First-principles data

The B step (close-packed, with a triangular microfacet) on the (111) surface of NiSi2 (fluorite structure, unreconstructed, terrace ending in a whole Si-Ni-Si layer, one layer high, from the vicinal (221) surface with terraces 11.0 Å wide, third lowest-energy edge termination in PBEsol at midway chemical potentials, whose least coordinated atom is Si with 4 neighbours, with 1 more Si atom per period than the crystal and its terraces would have) was studied in RPBE on rescaled PBEsol geometries (remark: the same calculation in r2SCAN+rVV10 missed its lab check), where its formation energy per step period at the center of the chemical potential range bounded by the pure elements equals 877 meV, its ledge energy per unit length at the centre of the chemical potential window set by the pure elements equals 226.5 meV/Å, its nickel-rich step-edge formation energy per repeat (μ_Ni at its pure-element value) equals 1111 meV and its silicon-rich step-edge formation energy per repeat (μ_Si at its pure-element value) equals 643 meV. Si-terminated MnP-type RhSi(011) with one Si atom replaced by Ag at a depth of 1.4 Å (axes b < a < c, Ag relaxes off the site) was studied in rev-vdW-DF2, where its height of the silver atom over the uppermost atoms of the pristine surface equals 0.87 Å, its displacement Δr of Ag from its nominal lattice site equals 2.26 Å, its shortest Ag–Si distance equals 2.51 Å, its shortest Ag–Rh distance equals 2.68 Å, its Bader effective charge of Ag equals -0.05 e and its maximum host-atom displacement Δr_max equals 0.22 Å. The reaction Hf(NMe2)4 → C8H23HfN4* + H* (by C-H scission; Hf(NMe2)4 = tetrakis(dimethylamido)hafnium) at a full inhibitor layer of butyl(dimethylamino)dimethylsilane (bound by SiMe2(nBu)(NMe2) → SiC8H20N* + ½ H2; 2.0 per nm²) on clean (110) surface of tungsten (1.48 nm² cell) was studied in rev-vdW-DF2//r2SCAN+rVV10 (remark: not checked against measurements; the inhibitors move aside, over an unknown barrier), where its energy change of reaction from isolated reactants to adsorbed products equals 0.28 eV. the gas-phase reaction Al(N(CH3)2)2(acac) → Al(N(CH3)2)(acac) + N(CH3)2 (acac: acetylacetonate) was studied in rev-vdW-DF2//PBE0-D3(BJ) (remark: not checked against measurements), where its enthalpy of reaction at 298 K equals 349.4 kJ/mol.